PBEsol on HSE06 geometries gives a magnesium substitutional on gallium adjacent to a phosphorus vacancy in zinc blende GaP (charge -1, spin 1/2, about Cs symmetry, nucleus: P with 4 Ga at 2.35 to 2.38 Å, 5.85 Å from the atom with the most spin, mean of 2 alike) (remark: the isotropic part lacks core polarization; in a test radical the isotropic part was over 25% off the all-electron value) a ³¹P Fermi contact hyperfine constant of 100 MHz and a ³¹P anisotropic hyperfine coupling constant b (A∥ = a + 2b) of 9.98 MHz. PBEsol on HSE06 geometries gives an indium antisite on the phosphorus site in cubic InP in F-43m, #216 (charge +3, spin 1/2, about Cs symmetry, nucleus: P with 4 In at 2.56 to 2.60 Å, 3.31 Å from the atom with the most spin, mean of 2 alike) (remark: this charge is never the stable one; the isotropic part lacks core polarization; in a test radical the isotropic part was over 25% off the all-electron value) a ³¹P Fermi contact hyperfine constant of 110 MHz and a ³¹P anisotropic hyperfine coupling constant b (A∥ = a + 2b) of 22.6 MHz.